Within PBEsol on HSE06 geometries, B-site C complexed with B-site Mg (C_B–Mg_B) in c-BN (charge +1, spin 1/2, about Cs symmetry, nucleus: B with 4 N at 1.52 to 1.57 Å, 1.52 Å from the atom with the most spin) is found to have an isotropic ¹¹B hyperfine coupling a of -8.03 MHz, an axial ¹¹B hyperfine coupling b (A∥ = a + 2b) of 0.70 MHz, a quadrupole coupling eQVzz/h of ¹¹B of 0.25 MHz and a net spin on the atom (in its Voronoi cell) of 0.001 electrons.